hybrid DFT (HSE06) predicts that the (100) surface of orthorhombic RhCo5Ni2 (Pmmn, #59) (thickness t = 10.1 Å) has a calculated band gap of 0.0 eV.